Computed values

r²SCAN+rVV10//rev-vdW-DF2 run on the reaction BH3* → BH2* + H* on Mo(321) precovered with 1.8 acac per nm², 1.67 nm² cell, acac: acetylacetonate (remark: the same calculation in rev-vdW-DF2 missed its lab check on clean surfaces' barriers; the layer has a lower arrangement that the search missed; any barrier to entering the layer is left out) finished: transition-state energy relative to the gas-phase reactant = -3.23 eV
r²SCAN+rVV10//rev-vdW-DF2 run on HCHO* → HCO* + H* on Ru(0001) already carrying 9.8 × 10¹⁴ CO/cm², A = 1.02 nm² (remark: the same calculation in rev-vdW-DF2 missed its lab check on clean surfaces' barriers; any barrier to entering the layer is left out) finished: transition-state energy relative to the gas-phase reactant = -0.96 eV
RPBE//rev-vdW-DF2 run on reaction Rh(hfac)(CO)2* → Rh(hfac)(CO)* + CO* on Rh(211) precovered with 1.1 hfac per nm², 1.78 nm² cell, hfac: hexafluoroacetylacetonate finished: transition-state energy relative to the gas-phase reactant = 0.76 eV
RPBE//rev-vdW-DF2 run on the reaction Ni(CH2CHCH2)(Cp)* → Ni(cyclo[CCHCHCHCH])(CH2CHCH2)* + H* on Al/Ni-terminated NiAl(110) precovered with 5.3 CH3 per nm², 0.94 nm² cell finished: transition-state energy relative to the gas-phase reactant = 1.84 eV, ETS(covered) − ETS(clean), both relative to the gas phase = 0.34 eV